Calculated properties

trigonal TaNbN [P-3m1]; PBEsol; density of states N(E) averaged over approximately E_F ± 0.2 eV: 0.386 states/eV per atom; G_Hill: 127.6 GPa; aggregate Young's modulus Y (VRH): 330.6 GPa; C11: 457.5 GPa; C12: 132.5 GPa; C13: 199.6 GPa
orthorhombic HgSnSe [Cmme], at a pressure of 4.5 GPa; HSE06; density of states N(E) averaged over approximately E_F ± 0.2 eV: 0.114 states/eV per atom
BaSrCaFeO5 [Imm2], at 8 GPa; MVS; density of states N(E) averaged over approximately E_F ± 0.2 eV: 0.287 states/eV per atom; spin polarization near E_F: 98.49 %
trigonal In4NAs3 [P3m1], lattice fixed to that of In4NP3; HSEsol; density of states N(E) averaged over approximately E_F ± 0.2 eV: 0.045 states/eV per atom
tetragonal TiWSi [I4mm]; HSE06; density of states N(E) averaged over approximately E_F ± 0.2 eV: 0.293 states/eV per atom; average v_F: 4.828 10⁵ m/s
SrNiCuZn [R3m]; rVV10; density of states N(E) averaged over approximately E_F ± 0.2 eV: 0.483 states/eV per atom; average v_F: 5.102 10⁵ m/s
orthorhombic MgTaAu2 [Pmmm], lattice fixed to that of MgTaIr2; vdW-DF-C09; density of states N(E) averaged over approximately E_F ± 0.2 eV: 0.621 states/eV per atom; average v_F: 4.910 10⁵ m/s
rhombohedral B3AlAsSb3 [R3m], lattice fixed to that of B3AlPSb3; TM; density of states N(E) averaged over approximately E_F ± 0.2 eV: 0.276 states/eV per atom